Calculated properties

gas-phase insertion pathway from ReCl5 + SiF2 to Re(SiClF2)Cl4 by ωB97X-D3(BJ) → Hirshfeld charge on the Re in the product 0.37 e, Hirshfeld charge on the Si in the product 0.39 e